Computed values

## TaNi3S4 (P-43m)
r²SCAN results
magnetization: 0.23 T
spin polarisation at the Fermi level: -100 %